Computed values

DFT-HSE06 gives a Si vacancy near the interface of SiO2 on 4H-SiC(11-20) (6.8 Å into the 4H-SiC from interface 2, at a site bonded to 4 C) (remark: one site in one model; the defect moves or rebonds away from this site; this method missed its lab check) an optical transition level for charge +1 → 0 above E_V of 4H-SiC of 2.49 eV, an ionic relaxation energy in charge state 0 after a vertical transition from charge state +1 of 0.46 eV, an optical transition level for charge 0 → +1 above E_V of 4H-SiC of 1.50 eV, an ionic relaxation energy in charge state +1 after a vertical transition from charge state 0 of 0.53 eV and a ΔQ between the relaxed geometries of charge states +1 and 0 of 1.7 amu^½ Å.
DFT-HSE06 gives interstitially incorporated H close to where the Al2O3 film meets the 4H-SiC(0001) substrate (2.5 Å into the 4H-SiC from interface 1, the Si face, (0001), of 4H-SiC against Al2O3, bonded to 1 C + 1 Si at charge +1, bonded to 3 Si at charge -1) (remark: one site in one model; a metastable level; its depth differs with its charge; this method missed its lab check; includes rebonding) an optical transition level for charge 0 → +1 above E_V of 4H-SiC of -0.18 eV, an ionic relaxation energy in charge state +1 after a vertical transition from charge state 0 of 2.95 eV and a ΔQ between the relaxed geometries of charge states +1 and 0 of 3.1 amu^½ Å.